{"compound": "reaction cymene* + O* → cyclo[C(CH(CH2)(CH3))CHCHC(CH3)CHCH]* + OH* on Ru(10-15)", "system": "cymene: p-cymene", "method": "harmonic transition-state theory on RPBE//rev-vdW-DF2", "log10 of the forward rate constant in s⁻¹ (200 °C, per site at unit coverages)": -4.6, "log10 of the forward rate constant in s⁻¹ (300 °C, per site at unit coverages)": -1.6, "log10 of the forward rate constant in s⁻¹ (400 °C, per site at unit coverages)": 0.6, "log10 of the backward rate constant in s⁻¹ (300 °C, per site at unit coverages)": -2.8}
{"compound": "CH₂C(O)CHC(CH₂)O* → CH₂C(O)CHC(CH)O* + H* on Mo(321)", "method": "harmonic transition-state theory on RPBE//rev-vdW-DF2", "log10 of the forward rate constant in s⁻¹ (200 °C)": 6.8, "log10 of the forward rate constant in s⁻¹ (300 °C)": 7.8, "log10 of the forward rate constant in s⁻¹ (400 °C)": 8.6, "log10 of the backward rate constant in s⁻¹ (300 °C, per site at unit coverages)": 2.0}